r2SCAN+D4 predicts that a 2D slab of Bi2Sb3GaTe9 (Cm) (1-layer slab) has a theoretical direct band gap of 0.676 eV.
HISS gives a (010) slab of ZnHg4CdS6 (Cm) (slab thickness = 6.1 Å) a theoretical direct band gap of 2.501 eV.
HSE gives a (100) slab of BaAs3 (P2_1/c) (slab thickness = 12.9 Å) a theoretical direct band gap of 1.747 eV.
HSE gives a (11-20) slab of ordered Cd0.6Hg0.4Se0.2Te0.8 (R3m) (slab thickness = 6.8 Å) a theoretical direct band gap of 1.848 eV.